DFT results

We ran r²SCAN+rVV10 on Zr5PbB8Bi (P3m1) and found that its enthalpy of formation is -0.88 eV/atom.
When phosphorus incorporated on the sulfur sublattice in MgZn3AlAsS4 (P1) is calculated with r²SCAN, against HSE06's band edges, the acceptor level position above Ev is 0.94 eV, the ionization energy of the deepest defect level, measured from the nearer band edge is 0.94 eV, the E_peak of the acceptor emission is 1.79 eV and the classical carrier capture barrier ΔEb is 2.03 eV.
When orthorhombic lanthanum vanadite is calculated with r²SCAN+U, the density ρ is 6.50 g/cm3 and the energy relative to competing phases is -64 meV/atom.
When a MgZnSiO4(201) slab (Pnma) is calculated with r2SCAN, the surface energy γ is 1.28 J/m².
We ran r2SCAN on Mn2SnO6 (manganese tin oxide) (Pbcn) and found that its rigidity modulus is 122 GPa and its E-modulus is 309 GPa.
We ran HSE06 on zinc sulfate (Cmcm) and found that its Nv*K* (electrons, HSE06) is 1, its HSE06 electron effective mass along the lightest direction is 0.41 m0, its me* (HSE06, heaviest direction) is 0.51 m0, its assured HSE06 conduction-band complexity factor is 1, its assured HSE06 electron DOS effective mass is 0.45 m0 and its smallest vertical energy difference, up to 5 eV, between the electron band and the next band near the conduction band edge in HSE06 is 3.12 eV.
When an intermetallic Zr2Ag2Al(101) slab (P4/mbm) is calculated with r2SCAN, the vacuum work function is 3.69 eV.
We ran r2SCAN on intermetallic Fe3NiPt2 (C2/m) and found that its net magnetic moment μ is 1.76 μ_B/atom.
We ran r2SCAN on La5Ir2O12 (lanthanum iridium oxide) (C2/m) and found that its O2 release energy is 3.26 eV per molecule and its mass loss as O2 in the first decomposition step is 5.7 %.
When GdMg3N3 (gadolinium magnesium nitride) (P63/mmc) is calculated with HSE06, the calculated bandgap energy is 2.49 eV.
When Al4Ge3Sb4SiO24 (Cmm2) is calculated with r²SCAN+rVV10, the density ρ is 5.84 g/cm3, the energy relative to competing phases is 14 meV/atom and the energy of cohesion is 5.41 eV/atom.
We ran r2SCAN on the (101) face of MgZnBeTe3 (magnesium zinc beryllium telluride) (P1) (remark: may be polar) and found that its surface energy γ is 0.46 J/m².